DFT results

L12 Cu3Al (Pm-3m) by LDA (remark: doubtful: it includes the strain energy of another functional's geometry) => heat of formation -0.2 eV atom⁻¹ [experiment: Cu3Al (phase not stated): formation enthalpy = -16.8 kcal/mol (298 K)]